{"formula": "In₅O₉Y", "sg": "Cm", "xc": "GGA-PBEsol", "remark": "doubtful: the cell and its end members may not have kept one structure", "formation energy referenced to the C2/m phases of Y₂O₃ and In₂O₃ [meV atom⁻¹]": -0.069}